Crystal & Space group & Functional & Remark & Maximum zone-center phonon frequency (no LO-TO splitting) [1/cm] \\
\hline
LiFePO4 & R-3 & PET-OMat-S (machine-learned potential) & not the ground state; without LO-TO splitting & 1214 \\
PtPb$_3$P$_2$ & P1 & PET-OMat-S (machine-learned potential) & without LO-TO splitting & 308 \\